Simulation summary

* SnMgK2S4 [I-42m], on the lattice of K2MgGeS4: DD-PBE0 calculated min. direct gap 4.439 eV
* HgYCsBr6 [P312]: WC calculated min. direct gap 2.195 eV
* Sc2InN3 [P-3m1]: r²SCAN0 calculated min. direct gap 4.305 eV
* AlGa2In2As5 [Imm2]: r²SCANh calculated min. direct gap 1.272 eV
* LiBa2AgSb2 [P-6m2]: HSE06 calculated min. direct gap 1.245 eV, directional harmonic mean hole mass ⟨1/mh*⟩⁻¹ 0.145 m₀
* CaY2O4 [Fd-3m]: OFR2 calculated min. direct gap 4.442 eV
* zinc silicon nitride (ZnSiN2) [R-3m], +2.4% uniaxial strain along [0001], other dimensions held: mBJ calculated min. direct gap 4.018 eV
* BaTe3 [P-421m]: HSE06 (remark: doubtful: the result may owe much to the strain of another method's geometry) calculated min. direct gap 1.225 eV
* AlGa4As5 [R3m]: HSE06 calculated min. direct gap 1.539 eV [expt.: Al0.2Ga0.8As (alloy, F-43m): band gap 1.7 eV (film, host layers of quantum well solar cell)]
* HgMgO2 [R-3m], +1% uniaxial strain along [1-100]: DD-RSH-CAM calculated min. direct gap 4.669 eV
* TaNa3Se2Po2 [Fmm2]: HSE06 calculated min. direct gap 1.331 eV
* CdLi2SiSe2STe [Cm], +1.6% biaxial strain in the (001) plane: HSE06 calculated min. direct gap 2.616 eV